La8Sb3As2S3 in C2/m, +0.5% uniaxial strain along [001]
functional: r2SCAN meta-GGA
unit cell dimension a: 15.28 Å
b-axis lattice constant: 8.810 Å
c: 8.863 Å
ρ: 5.869 g/cm^3
average nearest-neighbor distance: 3.094 Å
shortest La–neighbor distance in the first coordination shell: 3.052 Å